HfWRe2N6 [Amm2], temperature: 300
functional: r²SCAN
remark: without scattering by electrons
largest eigenvalue of κ_lat (r2SCAN, phonon BTE, T = 300 K): 60.31 W/m·K
lattice contribution to the thermal conductivity at 300 K (directional average, single isotope per element, r2SCAN + BTE): 50.27 W/m·K
lattice thermal conductivity κ_a at 300 K from r2SCAN BTE calculations: 23.34 W/m·K
component of the lattice thermal conductivity tensor along b at 300 K (DFT-r2SCAN, BTE): 60.31 W/m·K
phonon thermal conductivity along the c axis at 300 K from r2SCAN Boltzmann transport calculations: 59.48 W/m·K

Tl2Si2O5 [Pbcn]
functional: HSE
computed minimum direct band gap: 3.43 eV
volumetric mass density: 5.61 g/cm^3
energy above the lowest-energy combination of other phases: 29 meV atom⁻¹

Si2BO4N [P63/m, hexagonal], element: N
functional: BSE on r2SCAN
E_CBM − E_peak for the first N K-edge XANES peak (BSE): 2.1 eV
N K-edge linear dichroism: 6.54 Mb

InGaSe3 [Cm]
functional: evGW0 from r2SCAN
minimum direct band gap (evGW0): 1.82 eV

PbMo3Te3 [Imma, orthorhombic]
functional: r2SCAN+rVV10
computed E_gap: 0.00 eV

Sr2ZrTi(BO3)4 [P-1, triclinic]
functional: r²SCAN
r2SCAN-calculated ε_inf: 3.46

TiO [P63/mmc]
functional: r2SCAN+U
maximum on-site magnetic moment: 0.78 μ_B
saturation magnetic polarisation J_s: 0.00 T
FM stabilisation energy against the most favourable competing order: -34 meV per magnetic atom

LiZr4Rh4Cu3Sn4 [P-43m, cubic]
functional: r2SCAN+rVV10
K_0: 159 GPa

Mo3C2 [C2/m, monoclinic]
functional: r²SCAN
r2SCAN resistivity of a square wire of width 8 nm at 300 K: 97.4 micro-ohm cm

YMo2Si [Cmcm, orthorhombic]
functional: r²SCAN
atomic volume: 19.5 Å³ per atom

KBaBiUO7 [Imma, orthorhombic], temperature: 300
functional: Boltzmann equation in r2SCAN
isotropic average of the lattice thermal conductivity tensor at 300 K (Boltzmann transport, r2SCAN meta-GGA): 1.64 W/m·K
minimum over directions of the lattice thermal conductivity κ_l at 300 K from r2SCAN Boltzmann transport: 1.35 W/m·K
ratio of maximum to minimum directional lattice thermal conductivity at 300 K from the Boltzmann transport equation with the r2SCAN functional: 1.46
average phonon linewidth-to-frequency ratio at 300 K from the Boltzmann transport equation with r2SCAN: 4.29 %
proportion of κ_L due to wave-like phonon tunnelling at 300 K (Boltzmann equation, r2SCAN): 25.55 %

Zr3B4Se [P-6m2, hexagonal]
functional: r²SCAN
K_0: 202 GPa